Calculated properties

La₄S₃ (R-3m)
functional: r²SCAN+rVV10
mean atomic volume: 28.4 Å3/atom